First-principles data

Compound & Case & Functional & Remark & Vacuum-level shift ΔE$_{vac}$ from the unmodified surface, with the slab-interior potential as reference [eV] \\
\hline
originally adsorbate-free Ge(100) with buckled dimer rows in p(2×2) order, with 12.5 S nm⁻² added by adsorption & 1.28 nm² cell & RPBE//r2SCAN+rVV10 & a rebuilt layer, which a real surface needn't reach; r2SCAN+rVV10 missed its lab check on level shifts & 1.14 \\